Simulation summary

[HSE06] near-interfacial H_i defect in an a-Al2O3/a-InGaZnO4 stack, d = 4.5 Å from interface 1 into a-InGaZnO4, bonding: 1 O (q = +1), 1 Ga (q = -1) (remark: one site in one model; its depth differs with its charge): integrated spin density in charge state +1 = 0.00 μB, d_min of the H atom (bond to O, q = +1) = 0.989 Å, IAO partial charge on H (charge state +1) = 0.37 e